Simulation summary

crystal; case; functional; remark; result
amorphous Ga2O3; "Ga atom (bonded to 4 O; 3.27 Å from the defect) at an O vacancy (charge +2; the missing O was bonded to 3 Ga; nearest metals Ga at 2.1 Å, Ga at 2.2 Å, Ga at 3.0 Å, Ga at 3.1 Å and Ga at 3.3 Å)"; DFT (r2SCAN); "not checked against measurements; a learned potential made the glass; without the cell's charged background, about 0.2 eV higher per unit of positive charge; with the core hole its sign may differ"; "ΔEB(Ga 1s, initial state) with respect to the pristine-film Ga average 0.46 eV; Ga 1s BE shift (initial state only, same atom, defective minus pristine) 0.17 eV"
Ti3AlC–monoclinic HfO2–Ti3AlC junction with all three layers (001)-oriented; "O atom (bonded to 2 Hf at 2.02 to 2.05 Å and 1 Y at 2.27 Å; bonded to the added Y; 4.8 Å into the monoclinic HfO2(001) from the electrode's outer plane) at Y on Hf's site (2.9 Å into the monoclinic HfO2(001) from the electrode's outer plane) in a stack"; r2SCAN ΔSCF; "atoms' shifts narrowly missed their lab check; one small model of the interface; the stack's own moments are left out; the shift's zero is unsure by a few tenths of an eV"; O 1s binding energy shift referenced to the average in defect-free monoclinic HfO2(001) at 3–5.5 Å from the metal -0.54 eV
H-terminated diamond(100)-(2×1) with one H per dimer atom; etch step (*C)2(*CH)CH + O(g) → (*C)2(*CH)C• + OH(g) (O• taking H), 1.01 nm² cell; RPBE//r2SCAN+rVV10; "r2SCAN+rVV10 missed its lab check on barriers; a spin crossing wasn't calculated; no saddle was found; other bonds change too; semilocal DFT tends to lower or remove radicals' barriers"; maximum energy climb along the path through desorption, from any state to a later one 0.88 eV
nitrogen dangling bond with two Si neighbours and one Ga neighbour plus an added F atom, near the interface of Si3N4 grown on the polar faces of GaN; 1.1 Å into the amorphous Si3N4 from interface 1, the Ga face, (0001), of GaN against Si3N4; hybrid DFT (HSE06); "one site in one model; the site was built around H, so may be tight; a lower structure may be missing; the passivant doesn't stay bonded at the defect; the defect moves or rebonds away from this site; not checked against measurements"; "Eb(F) at constant q = -1 (vs. free F atom, Eb > 0 means bound) 2.09 eV; binding energy with respect to free atomic fluorine for a mid-gap Fermi level in GaN (positive means favourable) 2.09 eV; binding energy relative to an isolated F atom with the Fermi level at the conduction band minimum of GaN (positive = bound) 3.64 eV"